Simulation summary

| Compound | Symmetry | Functional | Result |
|---|---|---|---|
| Mn<sub>8</sub>Ta<sub>3</sub>W | P1, #1 | r2SCAN meta-GGA | electronic density of states N(E<sub>F</sub>) with SO coupling 0.84 per eV per atom; atomisation energy per atom including spin-orbit effects 4.69 eV/atom |
| Ga<sub>3</sub>Sn<sub>4</sub> | C2/m, #12 | r2SCAN meta-GGA | electronic density of states N(E<sub>F</sub>) with SO coupling 0.45 per eV per atom |
| B<sub>5</sub>Ir<sub>11</sub>Mg<sub>6</sub> | Pmm2, #25 | r2SCAN meta-GGA | electronic density of states N(E<sub>F</sub>) with SO coupling 0.26 per eV per atom; atomisation energy per atom including spin-orbit effects 5.55 eV/atom |
| TiPdPt6 | P4/mmm | r2SCAN meta-GGA | electronic density of states N(E<sub>F</sub>) with SO coupling 0.93 per eV per atom |